Computed values

- monoclinic Mg₅CdO₆ (#10): RPBE (remark: doubtful: it includes the strain energy of another functional's geometry) E_f -2.29 eV/atom
- rhombohedral ordered Mg₀.₅Cd₀.₅SnO₃ (#146): DFT-PBE E_f -1.74 eV/atom
- CoZnSi2As2 (R3m): DFT-r2SCAN (remark: doubtful: it includes the strain energy of another functional's geometry) E_f 0.16 eV/atom
- trigonal ordered W₀.₅Mo₀.₅S₀.₅Se₁.₅ (#156): r²SCAN+rVV10 (remark: doubtful: it includes the strain energy of another functional's geometry) E_f -0.74 eV/atom
- cubic perovskite lead metastannate (#221): LAK (remark: doubtful: it includes the strain energy of another functional's geometry) E_f -1.73 eV/atom
- Pt2Ni2SiGe3 (Pm): DFT-PBE E_f -0.41 eV/atom
- trigonal ordered W₀.₅Mo₀.₅S₀.₂₅Se₁.₇₅ (#156): PBE+D3(BJ) E_f -0.67 eV/atom
- trigonal ordered AlSe₀.₇₅S₀.₂₅ (#156): PBE+D3(BJ) E_f -0.71 eV/atom
- W3NbS4Te4 (P3m1): DFT (LDA) (remark: doubtful: it includes the strain energy of another functional's geometry) E_f -0.56 eV/atom
- hexagonal AlBNP (#187): PET-OMat-S (machine-learned potential) (remark: doubtful: it includes the strain energy of another functional's geometry) E_f 1.22 eV/atom
- hexagonal Zr₅NiPb₃ (#193): DFT-PBE E_f -0.33 eV/atom
- rhombohedral La₂PbHfO₆ (#148): SevenNet-l3i5 (machine-learned potential) E_f -2.94 eV/atom